HSE06 on r²SCAN+rVV10 geometries gives wurtzite-structure AlN containing 16.7 at.% zinc and 16.7 at.% hafnium relative to total cations ((0001) thin film, in-plane biaxial strain +3%, one Al₃₂Zn₈Hf₈N₄₈ quasirandom supercell, homogeneous ferroelectric switching along the path through the planar h-BN-like configuration) a calculated band gap (at the transition state) of 1.93 eV.

HSE06 on r²SCAN+rVV10 geometries predicts that wurtzite Zn0.67Mg0.33O with Si on 4.17% of the cation sites and compensating vacancies on 4.17% of the cation sites (stress-free, one quasi-random Zn28Mg16Si2O48 cell, lowest unconstrained path found for polarization reversal in 48 formula units) has a calculated band gap (at the transition state) of 3.09 eV.

HSE06 on r²SCAN+rVV10 geometries predicts that P42/nmc tetragonal Hf₀.₅Zr₀.₅O₂ containing 6.25% strontium and 6.25% tungsten on the metal sites (relaxed lattice parameters and positions (zero stress), one Hf₁₄Zr₁₄Sr₂W₂O₆₄ SQS, no configurational averaging) (remark: not checked against measurements; the tetragonal cell is distorted, and is tetragonal only on average) has a calculated band gap (counting any defect levels) of 4.26 eV.

HSE06 on r²SCAN+rVV10 geometries gives zb-ZnO with 4.17% of the cations replaced by Na and 2.08% of the O sites left vacant for charge compensation (relaxed lattice parameters and positions (zero stress), one Zn₄₆Na₂O₄₇ SQS, no configurational averaging) (remark: this method missed its lab check) a calculated band gap (counting any defect levels) of 2.33 eV.

HSE06 on r²SCAN+rVV10 geometries gives layer-ordered Y-substituted AlN (layered hexagonal, no buckling allowed, 16.7 cation% Y in total, all in alternate basal planes) (Al₄₀Y₈N₄₈ supercell, zero stress) (remark: this method missed its lab check) a calculated band gap (counting any defect levels) of 3.24 eV.

HSE06 on r²SCAN+rVV10 geometries gives wurtzite-structure Al₀.₆₇Sc₀.₃₃N containing 4.17 at.% magnesium and 4.17 at.% titanium relative to total cations (cell relaxed to zero stress, single Al₂₈Sc₁₆Ti₂Mg₂N₄₈ SQS, all units switched together via the layered hexagonal phase) a calculated band gap (at the transition state) of 2.51 eV.

HSE06 on r²SCAN+rVV10 geometries predicts that polar orthorhombic (Pca21) HfO₂ with Sc on 6.25% of the cation sites and compensating vacancies on 1.56% of the O sites (in-plane cell vectors of the polar phase's (111) plane scaled by +3% biaxial strain, own orientation of lowest energy, one special quasi-random Hf₃₀Sc₂O₆₃ cell) (remark: not checked against measurements) has a calculated band gap (counting any defect levels) of 5.21 eV.

r²SCAN+rVV10 predicts that the tetragonal (P42/nmc) phase of Hf₀.₅Zr₀.₅O₂ doped with Mg on 6.25% of cation sites, with 3.12% of the O sites vacant for charge compensation (in-plane cell vectors of the polar phase's (111) plane scaled by -2% biaxial strain, own orientation of lowest energy, one special quasi-random Hf₁₅Zr₁₅Mg₂O₆₂ cell) (remark: not checked against measurements; the tetragonal cell is distorted, and is tetragonal only on average) has a calculated band gap (counting any defect levels) of 4.59 eV.

DD-PBE0 on r²SCAN+rVV10 geometries gives a perovskite BaTiO₃/BaSnO₃ (001) superlattice (stacking 2/2, all stresses relaxed, Amm2 structure) (remark: not checked against measurements) a calculated band gap of 3.60 eV.

HSE06 on r²SCAN+rVV10 geometries predicts that polar orthorhombic (Pca21) ZrO₂ with La on 6.25% of the cation sites and compensating vacancies on 1.56% of the O sites ((111) film, ε_xx = ε_yy = -2%, single SQS cell (Zr₃₀La₂O₆₃), lowest unconstrained switching pathway found, 32 f.u. switched) has a calculated band gap (at the transition state) of 4.88 eV.

HSE06 on r²SCAN+rVV10 geometries gives polar o-Hf₀.₂₅Zr₀.₇₅O₂ with 3.12% of the cations replaced by Si (relaxed lattice parameters and positions (zero stress), one Zr₂₄Hf₇SiO₆₄ SQS, no configurational averaging) (remark: not checked against measurements) a calculated band gap (counting any defect levels) of 5.56 eV.

HSE06 on r²SCAN+rVV10 geometries predicts that Sc-W co-doped Pbcn HfO₂ (6.25 cat.% Sc, 3.12 cat.% W) (relaxed lattice parameters and positions (zero stress), one Hf₂₉Sc₂WO₆₄ SQS, no configurational averaging) (remark: not checked against measurements) has a calculated band gap (counting any defect levels) of 4.49 eV.